Ir2Nb3Zr3 (R32)
functional: PBEsol
shear modulus (VRH average): 63.52 GPa
VRH-averaged elastic modulus E: 171.6 GPa
elastic constant C11: 270.0 GPa
elastic constant C12: 143.7 GPa
elastic constant C13: 159.9 GPa
elastic constant C33: 255.4 GPa

InAl4As4Bi (R3m)
functional: PET-MAD-S 1.6+D3(BJ) (machine-learned potential)
shear modulus (VRH average): 32.03 GPa
VRH-averaged elastic modulus E: 81.81 GPa
elastic constant C11: 106.8 GPa
elastic constant C12: 40.30 GPa
elastic constant C13: 33.12 GPa
elastic constant C33: 124.6 GPa

CdLuCsBr6 (P312)
functional: PBEsol
shear modulus (VRH average): 4.67 GPa
VRH-averaged elastic modulus E: 12.52 GPa
elastic constant C11: 24.41 GPa
elastic constant C12: 12.02 GPa
elastic constant C13: 9.85 GPa

BiZn4Ba2P3 (C222)
functional: MACE-MPA-0 (machine-learned potential)
remark: doubtful: it relaxed to a cell whose proportions differ from the given one's by over 8%
shear modulus (VRH average): 18.20 GPa
VRH-averaged elastic modulus E: 49.73 GPa
Γ-point frequency of the computational cell's topmost phonon branch: 239.0 1/cm
mixing enthalpy with respect to I4/mmm BaZn2Bi2 and I4/mmm BaZn2P2: 23.87 meV/atom
isotropic Poisson ratio (VRH): 0.366
longitudinal wave velocity of the polycrystalline aggregate: 3.743 km/s